DFT results

PBEsol gives Co1 Ni2 Ru1 [I4/mmm] (remark: doubtful: two programs disagree under PBEsol) a mixing energy relative to CoNi₃ and CoRu₃ in the P4/mmm structure of 78.32 meV atom⁻¹.